{"formula": "ordered Al0.5Ga0.5P0.5As0.25Sb0.25", "sg": "No. 8", "case": "-0.5% biaxial strain in the (100) plane", "xc": "GFN1-xTB (tight binding)", "strain energy [meV per atom]": 0.512, "mean biaxial stress (tension positive) [GPa]": -0.717}
{"formula": "AlGa2P3", "sg": "No. 9", "case": "+1.5% uniaxial strain along [001]", "xc": "GFN1-xTB (tight binding)", "strain energy [meV per atom]": 1.549, "uniaxial stress (+ tensile, − compressive) [GPa]": 1.512}
{"formula": "8H-CSi", "sg": "No. 186", "case": "+1.6% biaxial strain in the (0001) plane, other dimensions held", "xc": "MACE-MPA-0 (machine-learned potential)", "strain energy [meV per atom]": 9.697, "mean biaxial stress (tension positive) [GPa]": 8.930}
{"formula": "Fe2Ni5Pt", "sg": "No. 47", "case": "-3.6% biaxial strain in the (100) plane, other dimensions held", "xc": "EAM (force field)", "strain energy [meV per atom]": 37.88, "mean biaxial stress (tension positive) [GPa]": -16.34}
{"formula": "ordered MoS0.5Se0.5Te", "sg": "No. 156", "case": "+1.5% biaxial strain in the (0001) plane, other dimensions held", "xc": "SevenNet-0+D3(BJ) (machine-learned potential)", "strain energy [meV per atom]": 6.221, "mean biaxial stress (tension positive) [GPa]": 3.002}
{"formula": "ordered Sc0.8In0.2N", "sg": "No. 71", "case": "+3% biaxial strain in the (001) plane, other dimensions held", "xc": "MACE-MPA-0+D3(BJ) (machine-learned potential)", "strain energy [meV per atom]": 30.81, "mean biaxial stress (tension positive) [GPa]": 13.48}
{"formula": "ZrSi2O6", "sg": "C222", "case": "+1.2% biaxial strain in the (001) plane", "xc": "DFT (r2SCAN)", "strain energy [meV per atom]": 1.419, "mean biaxial stress (tension positive) [GPa]": 1.228}
{"formula": "cubic SnTe", "case": "-1% biaxial strain in the (001) plane", "xc": "DFT (PBE)", "strain energy [meV per atom]": 2.517, "mean biaxial stress (tension positive) [GPa]": -1.201}
{"formula": "Ge2MgSb4Sn", "sg": "No. 8", "case": "-1.5% uniaxial strain along [010]", "xc": "MACE-MPA-0 (machine-learned potential)", "strain energy [meV per atom]": 1.306, "uniaxial stress (+ tensile, − compressive) [GPa]": -1.086}
{"formula": "rock-salt HNa", "case": "-1% biaxial strain in the (001) plane", "xc": "DFT (LDA)", "strain energy [meV per atom]": 0.560, "mean biaxial stress (tension positive) [GPa]": -0.652}
{"formula": "HNa2O4P", "sg": "No. 4", "case": "+1% uniaxial strain along [010]", "xc": "DFT (PBEsol)", "strain energy [meV per atom]": 0.175, "uniaxial stress (+ tensile, − compressive) [GPa]": 0.596}
{"formula": "Sn2Si3Ge5", "sg": "R3m", "case": "-2.25% biaxial strain in the (11-20) plane", "xc": "PET-OMat-S (machine-learned potential)", "strain energy [meV per atom]": 10.14, "mean biaxial stress (tension positive) [GPa]": -2.947}
{"formula": "N7Sc4Y3", "sg": "No. 8", "case": "-2% biaxial strain in the (001) plane", "xc": "SevenNet-l3i5 (machine-learned potential)", "strain energy [meV per atom]": 12.74, "mean biaxial stress (tension positive) [GPa]": -8.038}
{"formula": "ordered Mg0.5Zn0.5SnO3", "sg": "No. 146", "case": "-1.5% biaxial strain in the (0001) plane", "xc": "MACE-MPA-0 (machine-learned potential)", "strain energy [meV per atom]": 5.577, "mean biaxial stress (tension positive) [GPa]": -5.127}
{"formula": "ordered InTe0.5Se0.25S0.25", "case": "2D sheet, +1.5% uniaxial strain along a shortest lattice vector, other dimensions held", "xc": "DFT (PBE)", "strain energy [meV per atom]": 0.819, "2D uniaxial stress σ (positive in tension) [N/m]": 0.664}
{"formula": "BiIn3O6", "sg": "R3", "case": "-1% biaxial strain in the (0001) plane", "xc": "MACE-MPA-0 (machine-learned potential)", "strain energy [meV per atom]": 2.152, "mean biaxial stress (tension positive) [GPa]": -2.452}